## Pbam Y4C5(010) on I41/a BaMoO4(101)
r2SCAN+rVV10 results
minimum distance across the interface d_min: 2.30 Å
interface dipole barrier: 1.44 eV